Within DFT (r2SCAN), Br2Cl4KNaTe (C2) is found to have an avg. distance from Br to its 3 NNs of 3.022 Å and an avg. distance from Cl to its 3 NNs of 2.827 Å.
Within DFT (r2SCAN), Br5ClInLi2Rb (P1) is found to have an avg. distance from Br to its 3 NNs of 2.736 Å.